Simulation summary

Q: What does r2SCAN+rVV10 give for Ni2TaTe3 (space group P21/m)?
A: The enthalpy of formation is -0.38 eV/atom.

Measurements on Rb2O2 (Immm) find a formation enthalpy of -472 kJ/mol (298 K).
Task: estimate the r2SCAN+rVV10 result for Rb<sub>2</sub>O<sub>2</sub> (space group P-62m).
Answer: enthalpy of formation -1.16 eV/atom

Q: What does r2SCAN+rVV10 give for AgPb<sub>2</sub>InS<sub>4</sub> (space group P2/m)?
A: The enthalpy of formation is -0.54 eV/atom.

Q: What does DFT (PBEsol) give for CsAu<sub>3</sub> (space group P6<sub>3</sub>/mmc)?
A: The enthalpy of formation is 0.07 eV/atom.

Q: What does DFT (r2SCAN) give for La<sub>3</sub>BiN (space group Pm-3m)?
A: The enthalpy of formation is -1.14 eV/atom.

Task: estimate the r2SCAN+rVV10 result for Rb<sub>2</sub>GeBr<sub>2</sub>Cl<sub>2</sub> (space group Fmm2).
Answer: enthalpy of formation -1.59 eV/atom

Q: What does r2SCAN+rVV10 give for Ga<sub>2</sub>GeS<sub>4</sub> (space group P2)?
A: The enthalpy of formation is -0.59 eV/atom.

Q: What does DFT (r2SCAN) give for AcH<sub>3</sub> (space group Fm-3m)?
A: The enthalpy of formation is -0.68 eV/atom.

Task: estimate the r2SCAN+rVV10 result for CdTi<sub>2</sub>Si<sub>2</sub>N<sub>5</sub> (space group R-3m).
Answer: enthalpy of formation -1.37 eV/atom

Experiment gives La(OH)3 (P63/m) a formation enthalpy of -2.0877 eV/atom (298.15 K).
Q: What does DFT (PBEsol) give for hexagonal La(OH)<sub>3</sub> (space group P6<sub>3</sub>/m)?
A: The enthalpy of formation is -2.00 eV/atom.

Q: What does rev-vdW-DF2 give for GeCl<sub>2</sub> (space group Pnnm)?
A: The enthalpy of formation is -0.92 eV/atom.

Task: estimate the r2SCAN+rVV10 result for ThSbSe (space group P4/nmm).
Answer: enthalpy of formation -1.47 eV/atom

Task: estimate the DFT (r2SCAN) result for Cs<sub>2</sub>CuP (space group Cmcm).
Answer: enthalpy of formation -0.40 eV/atom

Q: What does DFT (PBEsol) give for MgPd2Sn2 (space group P-4m2)?
A: The enthalpy of formation is -0.26 eV/atom.

Measurements on PtO2 (phase not stated) find a formation enthalpy of -134 kJ/mol (298 K).
Task: estimate the DFT (r2SCAN) result for PtO<sub>2</sub> (space group Pnnm).
Answer: enthalpy of formation -0.59 eV/atom

Task: estimate the DFT (PBEsol) result for YTi<sub>3</sub>B<sub>2</sub> (space group P6/mmm).
Answer: enthalpy of formation -0.31 eV/atom

Q: What does DFT (r2SCAN) give for KSrSb (space group P4/nmm)?
A: The enthalpy of formation is -0.92 eV/atom.

When SnSe (Pnma) is measured, the formation enthalpy is -86.4 kJ/mol.
Q: What does rev-vdW-DF2 give for α-SnSe (space group Pnma)?
A: The enthalpy of formation is -0.47 eV/atom.

Q: What does DFT (PBEsol) give for LiRhPtAl (space group F-43m)?
A: The enthalpy of formation is -0.85 eV/atom.

Q: What does DFT (PBEsol) give for Zr<sub>3</sub>Te (space group I-4)?
A: The enthalpy of formation is -0.57 eV/atom.

Task: estimate the r2SCAN+rVV10 result for NaSnI<sub>3</sub> (space group Imm2).
Answer: enthalpy of formation -0.88 eV/atom

Experimentally, SrSO4 (Pnma) has a formation enthalpy of -1453.1 kJ/mol (298 K).
Task: estimate the DFT (r2SCAN) result for celestine (SrSO4) (space group Pnma).
Answer: enthalpy of formation -2.42 eV/atom

Q: What does DFT (r2SCAN) give for Sr<sub>3</sub>ZnTa<sub>2</sub>O<sub>9</sub> (space group P-3m1)?
A: The enthalpy of formation is -3.10 eV/atom.

Q: What does DFT (PBEsol) give for Y3Cu4Ge4 (space group Immm)?
A: The enthalpy of formation is -0.70 eV/atom.

In experiments on Nb2O5 (Ta2O5 type), the formation enthalpy is -1904 kJ/mol (298 K).
Task: estimate the DFT (PBEsol) result for Nb2O5 (space group Cm).
Answer: enthalpy of formation -2.67 eV/atom

Task: estimate the DFT (r2SCAN) result for Zr<sub>3</sub>InC (space group Pm-3m).
Answer: enthalpy of formation -0.65 eV/atom

Q: What does DFT (r2SCAN) give for CaMg<sub>4</sub>Pb<sub>2</sub>Ge (space group Amm2)?
A: The enthalpy of formation is -0.27 eV/atom.

Q: What does r2SCAN+rVV10 give for Zn<sub>2</sub>AlAsSe<sub>2</sub> (space group Imm2)?
A: The enthalpy of formation is -0.75 eV/atom.

Task: estimate the r2SCAN+U result for FeHF<sub>4</sub> (space group Imma).
Answer: enthalpy of formation -2.23 eV/atom

Q: What does hybrid DFT (HSE06) give for GeSi<sub>2</sub> (space group Cmc2<sub>1</sub>)?
A: The enthalpy of formation is 0.03 eV/atom.

Task: estimate the DFT (r2SCAN) result for Li4IrH3 (space group R-3m).
Answer: enthalpy of formation -0.40 eV/atom

Q: What does r2SCAN+rVV10 give for In<sub>9</sub>Ta<sub>4</sub>F<sub>24</sub> (space group P-1)?
A: The enthalpy of formation is -2.69 eV/atom.